Calculated properties

Task: estimate the r²SCAN result for UCdO4 (R-3m, #166) ((0001) biaxial strain, ε = +1.5%).
Answer: calculated lowest direct band-gap energy E_dir 2.459 eV

Task: estimate the GGA-PBEsol result for Ba2ZrGeO6 (P4/mmm).
Answer: onset energy of strong light absorption (abs. coeff. 10/μm) 4.149 eV, reflectivity R(λ = 589 nm) 16.03 %, n at 589 nm 2.336, imaginary part of the refractive index at 589 nm 0.000, n at 193 nm 2.123 and imaginary part of the refractive index at 193 nm 0.857